DFT results

dissociative electron attachment to gas-phase YF<sub>3</sub> yielding YF<sub>2</sub>⁻ + F | ωB97M-V//ωB97X-D3(BJ) (remark: not checked against measurements) | 0 K thermochemical threshold energy: 5.52 eV
the gas-phase ion-pair formation e⁻ + InMe2(PH3) → InMe(PH3)⁺ + CH3⁻ + e⁻ | r2SCAN-D4//ωB97X-D3(BJ) (remark: not checked against measurements) | 0 K thermochemical threshold energy: 7.96 eV
surface decomposition of AlH<sub>3</sub>Cl* to AlH<sub>3</sub>* + Cl* on the Al termination of θ-CuAl<sub>2</sub>(001) | rev-vdW-DF2 (remark: this method puts whole depositions too far uphill) | ΔE<sub>r</sub> (each adsorbed species calculated separately): 0.11 eV
B1 magnesium oxide, Zn<sub>i</sub>, chemical potentials referenced to the elemental phases | r2SCAN with HSE06 band edges (remark: a lower state may be missing; not checked against measurements) | defect formation energy with E<sub>F</sub> halfway between the VBM and CBM: 7.11 eV | most stable charge state with the Fermi level at midgap: 2 e
clean Ru(0001), bis(cyclopentadienyl)dimethylhafnium adsorbed on a full inhibitor layer of pyridine (bound by pyridine → pyridine*; 2.5 per nm²), cell footprint 1.57 nm² | transition-state theory on r2SCAN+rVV10 (remark: not checked against measurements; with estimated vibrations) | Arrhenius parameter E<sub>a</sub> of molecular desorption at 250 °C: 0.70 eV | log10(A<sub>des</sub> / s⁻¹) for molecular desorption at 250 °C: 17.8 | log10 of the molecular desorption rate constant in s⁻¹ at 150 °C: 9.4 | log10 of the molecular desorption rate constant in s⁻¹ at 250 °C: 11.0 | log10 of the molecular desorption rate constant in s⁻¹ at 350 °C: 12.1
a-In–Ga–Zn–O with cation ratio In:Ga:Zn = 2:1:3, O atom (bonded to 1 In, 1 Ga and 1 Zn; 3.57 Å from the defect) at an O vacancy (charge +2; the missing O was bonded to 2 In and 2 Zn; nearest metals Zn at 2.5 Å, Zn at 2.5 Å, In at 2.5 Å, In at 3.0 Å and Zn at 3.1 Å) | r2SCAN (remark: such values missed their lab check; a learned potential made the glass) | ¹⁷O C_Q: 4.78 MHz | quadrupolar asymmetry parameter η<sub>Q</sub>: 0.51
gas-phase electron-impact dissociative ionization e + GeCl<sub>2</sub>Br → GeClBr⁺ + Cl + 2e | B2GP-PLYP-D3(BJ)//ωB97X-D3(BJ) (remark: not checked against measurements) | 0 K thermochemical threshold energy: 11.78 eV
clean Cu(111), bis(cyclopentadienyl)ruthenium adsorbed on a full inhibitor layer of acetic acid (bound by AcOH → C2H3O2* + ½ H2; 6.7 per nm²), cell footprint 1.48 nm² | optB88-vdW//r2SCAN+rVV10 (remark: not checked against measurements) | molecular E<sub>ads</sub>, negative for exothermic adsorption: -0.55 eV
O at an interstitial site in a-In<sub>2</sub>O<sub>3</sub>, at a site where it rests at charge 0 as a peroxide ion, with O bonded to In at 2.24 Å, In at 2.37 Å, In at 2.47 Å, and O bonded to In at 2.28 Å, In at 2.29 Å, In at 2.31 Å | DD-PBE0 (remark: a learned potential made the glass; not checked against measurements, and a related check on crystals missed; one site in one model) | trap depth E<sub>c</sub> − E<sub>t</sub> (0/-2): 0.69 eV | trap level E<sub>t</sub> − E<sub>v</sub> (0/-2): 2.07 eV
MgPd2 [Pnma], r2SCAN structure, axes b < a < c | r2SCAN + Boltzmann transport with a constant mean free path (remark: not checked against measurements) | three-axis-averaged transverse orbital Δρ/ρ(0) at Bℓ = 100 T nm (ℓ the mean free path): 2.5 % | three-axis-averaged transverse orbital Δρ/ρ(0) at Bℓ = 1000 T nm (ℓ the mean free path): 52 % | longitudinal orbital MR (three-axis average, field × mean free path = 100 T nm): 1.0 % | longitudinal orbital MR (three-axis average, field × mean free path = 1000 T nm): 15 %
P42/nmc-phase HfO<sub>2</sub> whose cation sites are 3.12% Ba and whose O sites are 1.56% vacant, the vacancies compensating the dopant, -2% biaxial strain relative to the polar phase's (111) plane, lowest-energy orientation for this phase, one Hf<sub>31</sub>BaO<sub>63</sub> SQS cell | r2SCAN+rVV10 (remark: not checked against measurements; the tetragonal cell is distorted, and is tetragonal only on average) | average ion-clamped dielectric constant ε<sub>∞</sub>: 4.72
BPSG with an atomic ratio B:P:Si = 3:2:14 (modeled as Si<sub>28</sub>B<sub>6</sub>P<sub>4</sub>O<sub>75</sub>), one CO2 molecule, at one cell's bottleneck, in a ring of 5 Si, 1 B, 1 P and 7 O atoms, centred 2.19 Å from the nearest atom of the undisturbed glass, closest contact O to B 2.41 Å, at the transition state | r2SCAN+rVV10 (remark: the glass is a bond-switching model) | total Bader charge of the molecule: -0.03 e | maximum bond length in the molecule: 1.170 Å | maximum host-atom displacement: 0.40 Å | deformation energy of the glass: 0.31 eV
dipolar dissociation (DD) channel e⁻ + RuBr<sub>2</sub>(CO)<sub>2</sub> → Br⁻ + [RuBr(CO)<sub>2</sub>]⁺ + e⁻ (gas phase) | PBE0-D3(BJ)//ωB97X-D3(BJ) (remark: not checked against measurements) | 0 K thermochemical threshold energy: 7.91 eV
gaseous Rh(OMe)2⁻, triplet, rearranged, anion of: dimethoxorhodium | ωB97M-V//ωB97X-D3(BJ) | singlet–triplet electronic energy gap (E<sub>S</sub> − E<sub>T</sub>): 0.38 eV
antimony–thallium neutral-atom pair in isolation, lowest potential curve found, separated-atom asymptote set to zero | scalar-relativistic ωB97M-V (remark: not checked against measurements; lacks spin-orbit coupling, which matters here) | interatomic potential at 2 Å: 3.882 eV | interatomic potential at 2.2 Å: 0.937 eV | interatomic potential at 2.4 Å: -0.563 eV | interatomic potential at 2.6 Å: -1.150 eV
bare Pd(110), recoil ejection of Pd from the surface, kick along the outward normal to the Pd atom, which has 7 Pd-Pd bonds to the surface and is outermost, 0.86 nm² cell at 0 K, one trajectory after a recoil of 5.061 eV | r2SCAN molecular dynamics | strongest attractive force pulling the palladium atom back towards the surface: 1.84 eV/Å | upward displacement of the Pd atom at maximum force: 0.87 Å | off-normal flight angle at the point of Pd escape: 0 ° | kinetic energy of the outgoing palladium atom transverse to the surface normal as it comes free: 0.00 eV | slab kinetic energy as the Pd atom clears the surface: 0.18 eV | displacement of the most displaced slab atom as the palladium atom clears the surface: 0.17 Å